hydrogen-free a-SiOC containing 9 at.% carbon (Si$_{42}$C$_{10}$O$_{64}$ cell), one Xe atom, bottleneck of one cell, ring = 7 Si + 7 O, d(bottleneck center–nearest atom) = 2.31 Å in the unperturbed host, guest–host d$_{min}$ = 2.70 Å for Xe···O by transition-state theory on r²SCAN+rVV10 (remark: not checked against measurements; the glass is a bond-switching model; may hold only below about 10^3 Pa; uncertain by an order of magnitude or more; a real film may be far more permeable) -> log₁₀ gas permeability in mol·m/(m²·s·Pa), that cell, dilute limit, 25 °C -59.8
elementary step SiH$_3$OH* + * → SiH$_3$* + OH* on Mo(111) by rev-vdW-DF2 (remark: not checked against measurements) -> ΔE of reaction with adsorbates at infinite separation -1.42 eV